a-InGaZnO₄ at a low density of 4.75 g/cm³, Ga atom (bonded to 4 O; 3.56 Å from the defect) at interstitial H (charge -1; as a hydroxyl; nearest metals Zn at 2.5 Å, In at 2.7 Å, In at 2.7 Å, Ga at 2.9 Å and Ga at 3.6 Å) / r2SCAN (remark: such values missed their lab check; a learned potential made the glass; it may ionize in a larger cell; metals trap two of the electrons, and in HSE06 such forms are almost never as stable as charge +1) / ⁷¹Ga quadrupole coupling C_Q (eQV_zz/h) 25.1 MHz / asymmetry parameter of the nuclear quadrupole interaction 0.55